DFT results

* reaction Ir(C2H4)2(acac)* → Ir(CH3C(O)CC(CH3)O)(C2H4)2* + H* on Ir(211) precovered with 7.7 NH per nm², 1.82 nm² cell, acac: acetylacetonate: RPBE//rev-vdW-DF2 (remark: the barrier may be far too high, as the path may not begin at the reactant's lowest pose; it binds differently on the clean surface) ΔETS relative to the clean surface (gas-phase reference for both) 3.52 eV
* diamond-cubic Ge [Fd-3m], interstitial H, at the measured lattice, charge 0, spin 1/2, about D3d symmetry: DD-PBE0 on HSE06 geometries (remark: this charge is never the stable one; probably depends on the cell's size) summed spin population Σρ(Ge) 0.96 electrons, summed spin population Σρ(H) 0.04 electrons
* amorphous In-Ga-Zn oxide (In:Ga:Zn = 1:4:1), O atom (bonded to 3 Ga; 3.34 Å from the defect) at interstitial H (charge -1; as H on metal; nearest metals Ga at 1.7 Å, Zn at 1.9 Å, Ga at 2.5 Å, Ga at 2.6 Å and Ga at 3.2 Å): HSE06 on r2SCAN geometries (remark: such values missed their lab check; a learned potential made the glass; usually not the lowest form at this charge) ¹⁷O C_Q 6.80 MHz
* AlN(0001) slab with three F adatoms per four first-layer Al atoms, Br atom (bonded to Al of the surface; accepting an H bond from F) of reacted HBr (split into Br (on Al) and H (on F)), adsorbate coverage of 1.00 per nm²: r2SCAN ΔSCF on r2SCAN+rVV10 geometries (remark: not checked against measurements; the slab has an unscreened polarization field; other products may be lower) Br 3d5/2 core-level shift (CLS) from the line of Br bound to H in gas-phase HBr -1.50 eV, Br 3d5/2 CLS in the initial-state approximation, relative to Br bonded to H in isolated HBr molecules 0.60 eV, final-state relaxation contribution to the Br 3d5/2 chemical shift from bromine bonded to hydrogen in the free HBr molecule -2.10 eV
* L10 TiAl(101) / 7.2 O atoms per nm² / L10 TiAl(101) junction, stack order bottom → top, close-packed atomic rows parallel, both electrodes aligned: r2SCAN (remark: this method missed its lab check; an idealized interface) lowest work of separation over all cuts 1.99 J m-2
* gaseous Se(NEtMe)2, name: bis(ethylmethylamido)selenium: r2SCAN-D4//ωB97X-D3(BJ) (remark: not checked against measurements; the ion is at best metastable) adiabatic ionisation energy 6.84 eV
* monoclinic InGaZnO4 [P2/m], Sn-for-Ga substitution adjacent to a F interstitial, cation-ordered structure, total magnetic moment 1 μB for q = +1 and 0 μB for q = 0: DD-r2SCAN + one-dimensional multiphonon theory with HSE06 coupling (remark: one vibration describes it poorly; other routes probably dominate; such values missed their lab check badly, and real capture can be far faster) electron capture cross-section σn at room temperature via direct multiphonon emission, defect charge q = +1 before capture 1.1e-16 cm²
* β-Si3N4(0001) (NH2: 6.0/nm², NH: 6.0/nm²), reaction N-Zr(NEtMe)3* + NH3 + NH3 → N-Zr(NH2)(NEtMe)2* + HNEtMe + NH3 (co-reactant's ligand exchange; following N-H* + Zr(NEtMe)4 → N-Zr(NEtMe)3* + HNEtMe; the grafted Zr is bonded to one NH and one NH2 of the surface), cell area 1.50 nm²: HSE06-D3(BJ)//r2SCAN+rVV10 with a ωB97M-V cluster correction (remark: not checked against measurements; includes a rearrangement of the surface) energy of co-adsorbing both molecules before reaction, negative if bound -0.99 eV